formula & method & remark & log10 of the reverse rate coefficient in s⁻¹ per surface site at 300 °C, for unit coverages of the reacting species \\
\hline
MoSi2(10-11) surface reaction SiClI* → SiI* + Cl* (hexagonal crystal structure, Si-terminated slab) & harmonic transition-state theory on r2SCAN+rVV10//rev-vdW-DF2 & the same calculation in rev-vdW-DF2 missed its lab check on barriers & 4.8 \\